MgAg2SnSe4 (C2, #5) | DFT-PBEsol | mean atomic volume 27 Å³/atom